{"compound": "a C dangling bond (backed by three Si) near the interface of SiO2 on the polar faces of 4H-SiC", "system": "0.8 Å into the 4H-SiC from interface 2, the C face, (000-1), of 4H-SiC against SiO2, total charge 0, reaction: C-F → bare C + F in a nearby bond", "method": "HISS + transition-state theory with a kT/h prefactor", "remark": "one path at one site in one model; a lower spin state wasn't relaxed; not checked against measurements", "common logarithm of the forward rate per second at 125 °C": -48.5, "common logarithm of the forward rate per second at 400 °C": -23.2}
{"compound": "Si• with Ge, O and Si back bonds near the interface of HfO2/SiO2 on Si0.5Ge0.5(001) coherently strained to Si", "system": "0.4 Å into the Si0.5Ge0.5 from interface 4, the lower (001) face of Si0.5Ge0.5 against SiO2, total charge 0, reaction: among the atoms of Si• + HF, a step that breaks Hf-F and forms Si-F", "method": "LC-ωPBE + transition-state theory with a kT/h prefactor", "remark": "one path at one site in one model; a more direct path may be much lower; the reactants have a lower arrangement; not checked against measurements", "common logarithm of the forward rate per second at 125 °C": -9.9, "common logarithm of the forward rate per second at 400 °C": -0.3}